Within DD-r²SCAN, substitutional Cu on the Hf site in monoclinic HfO2 (total magnetic moment 1 μB for q = 0 and 2 μB for q = -1, metastable configuration at q = 0) (remark: the same atoms are lower as another defect; may be a broken-symmetry spin state; the spin is unsure; the host also self-traps holes; such values missed their lab check) is found to have a vertical photoionization energy (hole release from charge 0) of 2.40 eV.
Within DD-r²SCAN, a pair made of substitutional B on the Si site and H at an interstitial site in β-Si3N4 (total magnetic moment 0 μB for q = 0 and 1 μB for q = -1, metastable configuration at q = -1) (remark: it has rearranged away from the named sites; one charge is never the lowest (negative U); such values missed their lab check) is found to have a vertical photoionization energy (electron release from charge -1) of 2.87 eV, a vertical emission energy if radiative (hole capture at charge -1) of 4.08 eV and a vertical photoionization energy (hole release from charge 0) of 6.94 eV.
Interstitial Ga in InGaZnO4 [P2/m, #10] (cation-ordered structure, total magnetic moment 0 μB for q = +3 and 1 μB for q = +2, metastable configuration at q = +3) was studied in hybrid DFT (HSE06) (remark: the same atoms are lower as another defect; one charge is never the lowest (negative U); such energies were too low in their lab check), where its vertical photoionization energy (electron release from charge +2) equals 1.44 eV and its vertical emission energy if radiative (hole capture at charge +2) equals 1.58 eV.